First-principles data

MgPd₁₄In (space group P4/mmm)
functional: r2SCAN
theoretical density: 11.08 g/cm³
energy relative to the most stable decomposition products: 11 meV per atom
cohesive energy of the solid: 4.09 eV atom⁻¹
electronic density of states at the Fermi level N(EF): 1.16 per eV per atom

ScF₃ (space group Pm-3m)
functional: r2SCAN
theoretical density: 2.59 g/cm³
cohesive energy of the solid: 5.92 eV atom⁻¹
expt.: density 2.5 g/cm³, cohesive energy 5.86 eV per atom (heats of formation)

Li₃CuO₂ (space group Ibam)
functional: r2SCAN
theoretical density: 3.52 g/cm³
energy relative to the most stable decomposition products: 20 meV per atom
cohesive energy of the solid: 4.00 eV atom⁻¹

Sr₁₆Mn₇RhMo₈O₄₈ (space group P1)
functional: r²SCAN+U
theoretical density: 5.57 g/cm³
energy relative to the most stable decomposition products: 17 meV per atom

CaGaF₅ (space group C2/c)
functional: r2SCAN
theoretical density: 3.47 g/cm³
energy relative to the most stable decomposition products: -2 meV per atom
cohesive energy of the solid: 4.78 eV atom⁻¹

hexagonal YGaO₃ (space group P6₃cm)
functional: r2SCAN
theoretical density: 5.58 g/cm³
energy relative to the most stable decomposition products: 38 meV per atom
cohesive energy of the solid: 6.09 eV atom⁻¹

YTa₃N₆ (space group Pmc2₁)
functional: r2SCAN
theoretical density: 11.13 g/cm³
energy relative to the most stable decomposition products: 189 meV per atom
cohesive energy of the solid: 6.92 eV atom⁻¹
electronic density of states at the Fermi level N(EF): 0.07 per eV per atom

YCuTe₂ (space group P3m1)
functional: r2SCAN
theoretical density: 6.01 g/cm³
cohesive energy of the solid: 4.20 eV atom⁻¹

Cu₂SiSeS₂ (space group Imm2)
functional: r2SCAN
theoretical density: 4.45 g/cm³
energy relative to the most stable decomposition products: 5 meV per atom
cohesive energy of the solid: 3.97 eV atom⁻¹

Mg₂RhAs (space group F-43m)
functional: r2SCAN
theoretical density: 5.86 g/cm³
cohesive energy of the solid: 3.22 eV atom⁻¹
electronic density of states at the Fermi level N(EF): 0.223 per eV per atom

ZrGe₂O₆ (space group P-31m)
functional: r2SCAN
theoretical density: 5.87 g/cm³
energy relative to the most stable decomposition products: 35 meV per atom
cohesive energy of the solid: 5.83 eV atom⁻¹

LuB₁₂ (space group Fm-3m), without spin polarization
functional: r²SCAN+rVV10
theoretical density: 4.92 g/cm³
cohesive energy of the solid: 6.44 eV atom⁻¹
electronic density of states at the Fermi level N(EF): 0.072 per eV per atom
expt.: LuB12 (UB12 type, Fm-3m): density 4.868 g/cm³ (powder, X-ray density)

PtPbBi (space group P2/m)
functional: r2SCAN
theoretical density: 12.64 g/cm³
energy relative to the most stable decomposition products: 7 meV per atom
cohesive energy of the solid: 3.84 eV atom⁻¹
electronic density of states at the Fermi level N(EF): 0.46 per eV per atom

AuAlS₂ (space group P6₃/mmc)
functional: r²SCAN+rVV10
theoretical density: 6.25 g/cm³
energy relative to the most stable decomposition products: -38 meV per atom
cohesive energy of the solid: 4.28 eV atom⁻¹

cubic Cs₃AlF₆ (space group Fm-3m)
functional: r²SCAN+rVV10
theoretical density: 4.62 g/cm³
energy relative to the most stable decomposition products: 11 meV per atom
cohesive energy of the solid: 4.60 eV atom⁻¹

Ti₂Co₁₂P₇ (space group P-6)
functional: r2SCAN
theoretical density: 7.29 g/cm³
energy relative to the most stable decomposition products: -5 meV per atom
cohesive energy of the solid: 4.93 eV atom⁻¹
electronic density of states at the Fermi level N(EF): 0.40 per eV per atom

Hf₃MoZn₂ (space group Cmmm)
functional: r2SCAN
theoretical density: 11.69 g/cm³
energy relative to the most stable decomposition products: 5 meV per atom
cohesive energy of the solid: 4.83 eV atom⁻¹
electronic density of states at the Fermi level N(EF): 0.76 per eV per atom

Y₂NiIn₂Sn₄ (space group Cmmm)
functional: r2SCAN
theoretical density: 7.20 g/cm³
energy relative to the most stable decomposition products: 18 meV per atom
cohesive energy of the solid: 3.90 eV atom⁻¹
electronic density of states at the Fermi level N(EF): 0.42 per eV per atom

Ag₁₆In₁₅AlSe₁₆S₁₆ (space group C2)
functional: HSEsol
theoretical density: 5.40 g/cm³
energy relative to the most stable decomposition products: 8 meV per atom

La₂InO₂ (space group I4/mmm)
functional: r2SCAN
theoretical density: 5.91 g/cm³
energy relative to the most stable decomposition products: 24 meV per atom

Mg₁₆RhSn₁₅O₄₈ (space group R3)
functional: r²SCANh
theoretical density: 5.67 g/cm³
energy relative to the most stable decomposition products: 19 meV per atom

NaCaSi₄ (space group R3m)
functional: r2SCAN
theoretical density: 2.19 g/cm³
energy relative to the most stable decomposition products: 48 meV per atom
cohesive energy of the solid: 3.83 eV atom⁻¹
electronic density of states at the Fermi level N(EF): 0.27 per eV per atom

MnRhBe₂ (space group Fm-3m)
functional: r2SCAN
theoretical density: 6.92 g/cm³
energy relative to the most stable decomposition products: 4 meV per atom
cohesive energy of the solid: 4.56 eV atom⁻¹
electronic density of states at the Fermi level N(EF): 0.25 per eV per atom

Fe₃Co₇ (space group C2/m)
functional: r2SCAN
theoretical density: 8.57 g/cm³
energy relative to the most stable decomposition products: 17 meV per atom
cohesive energy of the solid: 4.82 eV atom⁻¹
electronic density of states at the Fermi level N(EF): 0.71 per eV per atom